TaCoCu4 (F-43m) / optB86b-vdW / ΔHf 0.1 eV/atom
ordered MgP₀.₅Sb₁.₅ (Cmc2₁) / DFT (r2SCAN) / V/N 31 Å^3/atom